With DFT-PBEsol, we obtain for the (110) surface of TaMnRuGa in F-43m (8.5 Å film) a density of states within about 0.2 eV of the Fermi energy of 0.637 states/eV per atom, a near-EF spin polarization of -38.87 % and a largest local magnetic moment (spin contribution) of 3.140 Bohr magnetons.